bare W(110), band of the bend of CH bonded to two C and W (mixed with the C-C stretch of CH bonded to two C and W; the highest in wavenumber of 7 such; 3 modes per cell) at the reacting site after the step aniline → NHPh* + H* (aniline dissociates at a bond to H), 1.1 nm² cell by r2SCAN+rVV10 (remark: such values missed their lab check in r2SCAN+rVV10; the product may have lower forms) => intensity-weighted centroid of the harmonic frequencies 1342 cm-1, harmonic frequency ω of the deuterated analog (D for H) 1234 cm-1
wurtzite GaN, pair made of substitutional P on the N site and substitutional S on the N site (P_{N}–S_{N}), charge +1, C1 symmetry, local vibrational mode: the 2nd highest of 3, in a phonon gap by RPBE at r2SCAN's lattice (remark: its lab check passed, but had no case like this) => harmonic frequency ω 478 cm-1
La₂O₃(0001) (hexagonal, hydroxylated, 10.0 OH/nm²), band of the La-O stretch of O bonded to Hf and three La (the higher in wavenumber of 2 such; one mode per cell) at the reacting site after the step O-H* + O-HfCl3* → (O)2HfCl2* + HCl (earlier: HfCl4 binds at O-H and loses Cl as HCl), 1.2 nm² cell by PBEsol (remark: such values missed their lab check in r2SCAN+rVV10; one of several forms of this termination; the product may have lower forms; less sure, as it couples to atoms that were held) => harmonic frequency ω 431 cm-1
SiO₂(101) (α-cristobalite, 4.9 single silanols/nm²), band of the O-H stretch of hydrogen-bonded OH bonded to Si (one mode per cell) at the reacting site after the step O-MoOCl3* + NH3 → O-MoOCl2(NH2)* + HCl (earlier: MoOCl4 binds at O-H and loses Cl as HCl), 1.6 nm² cell by PBEsol (remark: such values missed their lab check in r2SCAN+rVV10; the product may have lower forms) => harmonic frequency ω 3216 cm-1
bare Ru(0001), band of the skeletal bend at Mo bonded to five F and three Ru (mixed with the skeletal bend at Ru bonded to F and 9 Ru; one mode per cell) at the reacting site after the step MoF6 → MoF5* + F*, 1.0 nm² cell by rev-vdW-DF2 (remark: such values missed their lab check in r2SCAN+rVV10; the product may have lower forms) => harmonic frequency ω 305 cm-1
Mo(110)-(2×1)-O with O in threefold hollows at half-monolayer coverage, band of the skeletal bend at N bonded to two C and two Mo (mixed with the antisymmetric Mo-N stretch of N bonded to two C and two Mo; the lower in wavenumber of 2 such; one mode per cell) at the reacting site after the step SiMe3(NMe2) → SiMe3* + NMe2*, 1.1 nm² cell by rev-vdW-DF2 (remark: such values missed their lab check in r2SCAN+rVV10; the product may have lower forms) => harmonic frequency ω 450 cm-1
cubic Y₂O₃ (Ia-3, no. 206), pair made of substitutional Hf on the Y site and H in an interstitial position (Hf_{Y}–Hᵢ), charge 0, C1 symmetry, local vibrational mode: the 2nd highest of 3 by r²SCAN => harmonic frequency ω 1109 cm-1, harmonic wavenumber with deuterium substituted for the hydrogen atom of the defect 798 cm-1
4H-SiC (P63mc), C on Si's site next to N on C's site, 4H polytype, charge 0, Cs symmetry, local vibrational mode: the 2nd highest of 3, mostly of atoms other than the defect's C and N, in a phonon gap by HSE06 at r2SCAN's lattice (remark: its lab check passed, but had no case like this) => harmonic frequency ω 720 cm-1
2H-WSe2 (P63/mmc), Mo on W's site next to interstitial H, 2H polytype, at the measured lattice, charge +1, Cs symmetry, local vibrational mode: the 2nd highest of 3 found about its light atoms by RPBE => harmonic frequency ω 1349 cm-1
amorphous InGaZnO₄ surface carrying 6.9 × 10¹⁴ OH/cm², band of the bend of OH bonded to Ga (the lower in wavenumber of 2 such; one mode per cell) at the reacting site before the step O-H* + SiMe3(NMe2) → O-SiMe3* + HNMe2, 1.2 nm² cell by PBEsol (remark: such values missed their lab check in r2SCAN+rVV10; one small patch, and a learned potential made the glass) => harmonic frequency ω 812 cm-1
β-Si₃N₄(0001) surface terminated with 6.0 NH₂ and 6.0 NH per nm², gain peak (mostly the N-H stretch of hydrogen-bonded NH2 bonded to Hf and Si) in the infrared difference spectrum (after less before, reacting groups only, field normal to the surface, 20 cm-1 line width) of the step N-H* + HfCl4 → N-HfCl3* + HCl, 1.5 nm² cell by r2SCAN+rVV10 (remark: such values missed their lab check in r2SCAN+rVV10; the product may have lower forms) => harmonic frequency ω 3320 cm-1
wurtzite ZnO, pair made of substitutional Cu on the Zn site and substitutional S on the O site (Cu_{Zn}–S_{O}), charge +2, C1 symmetry, local vibrational mode: the highest of 3 found about its light atoms, mainly a stretch of O-S by PBEsol at r2SCAN's lattice (remark: its lab check passed, but had no case like this) => harmonic frequency ω 721 cm-1